Calculated properties

| Compound | System | Method | Remark | Br 3d5/2 core ionization energy (relative to the vacuum level of the surface with no adsorbate, calibrated using one experimental peak) [eV] |
|---|---|---|---|---|
| β-Si3N4(0001) with 6.0 Si-H and 6.0 NH per nm² | Br atom (no bond to the surface; accepting 3 H bonds from N) of reacted HBr (split into Br (with no bond to the surface) and H (on N)), adsorbed at an areal density of 0.67/nm² | r2SCAN ΔSCF on r2SCAN+rVV10 geometries | its lab check passed, but had no case like this; other products may be lower | 71.46 |
| (101) face of alpha-cristobalite SiO2 carrying 4.9 hydroxyls per square nanometre as single silanols | Br atom (bonded to Ta; Br-Ta 2.40 Å) of intact adsorbed TaBr5, adsorbed at an areal density of 0.61/nm² | r2SCAN ΔSCF on r2SCAN+rVV10 geometries | its lab check passed, but had no case like this | 75.24 |